amorphous HfO2 with 6.7 F atoms/nm², surface O atom (bonded to 3 Hf, and to B of the adsorbate; 3.0 Å below the adsorbate-free surface's top heavy atom) beside intact adsorbed BCl3, coverage 0.84 per nm²; r²SCAN ΔSCF on r²SCAN+rVV10 geometries (remark: its lab check passed, but had no case like this; one small patch, and a learned potential made the glass; the surface is metastable, as it has a lower form); core-level O 1s binding energy (from the vacuum level of the adsorbate-free surface, calibrated to one measured line) 537.42 eV; core-level O 1s binding-energy shift (relative to the substrate's own line) 1.79 eV; initial-state part of the O 1s shift (relative to the substrate's own line) 1.32 eV; final-state (screening) part of the O 1s shift (relative to the substrate's own line) 0.47 eV